Simulation summary

At the r2SCAN+SOC level, Sc4O4Se3 (space group Amm2) (remark: The undoped crystal's own electrons and holes change the coefficient by 10 μV/K or more up to 10¹⁸ per cm³ at 900 K, and the second set's often at heavier doping and lower temperature too. Those values hang on the gap, and on giving electrons and holes the same relaxation time. r2SCAN usually makes a gap too narrow. HSE06 gives these bands a gap of 1.39 eV) shows an undoped Seebeck coefficient at 600 K in the density-of-states scattering model of -212 uV/K and an undoped Seebeck coefficient at 900 K in the density-of-states scattering model of -202 uV/K. According to r2SCAN+SOC, Se (space group C2221) has an undoped Seebeck coefficient at 900 K in the density-of-states scattering model of -87 uV/K.